Calculated properties

Crystal; Symmetry; System; Functional; Remark; Result
half-Heusler NiMnSb(110); F-43m; 10.3 Å thick film; DFT-LDA; -; magnetic moment per atom 1.3 μB/atom
δ′-Ti2N; I41/amd; (001) surface, 8.9 Å film; GGA-PBE; -; work function φ 3.6 eV
MoNiSi(110); F-43m; 9.9 Å thick film; GGA-PBE; -; "average nearest-neighbor distance 2.378 Å; height difference between the highest and lowest nuclei in the film 7.979 Å; minimum atomic pair distance r_min 2.325 Å"
Si5GeC6; P31m; -; DFT-LDA; -; energy of mixing ΔE_mix (reference states: SiC and GeC, both in space group P63mc) 1.089 meV/atom
TiN; -; neutral N_i center, cell size N_atoms = 54; DFT-LDA; -; D(E) averaged from about 0.4 eV below to about 0.4 eV above EF 0.378 states/eV per atom
Hf2SnSiO8; P-1; -; SevenNet-l3i5 (machine-learned potential); -; volume 11 Å³ per atom
Sn3Ge2SiN8; Pm; vanadium substituting for Sn (site 1 of 3), with 16.7% vanadium; r²SCAN+rVV10; -; "calculated maximum gap around the Fermi energy 1.125 eV; calculated HOMO-LUMO energy gap ΔEHL 0.154 eV"
Mo2WS3Te3; -; freestanding sheet; GGA-PBE; doubtful; electron affinity χ 4.8 eV
Ga3AsN2; Cmc21; (010) surface, 8.9 Å film; WC; -; electron affinity χ 4.0 eV
PdNiSi2(010); Pmc21; 11.7 Å thick film; PET-OMat-S (machine-learned potential); -; surface energy γ 1.5 J m-2
MgGa3; P63/mmc; neutral H_i center, 24-site supercell, μ_Mg at the Mg-rich limit; PET-MAD-S 1.6 (machine-learned potential); -; formation energy E_f 0.4 eV
WMo3N4; P-3m1; neutral V_W center, 32-atom supercell, elemental reference states; SevenNet-0 (machine-learned potential); -; formation energy E_f 0.6 eV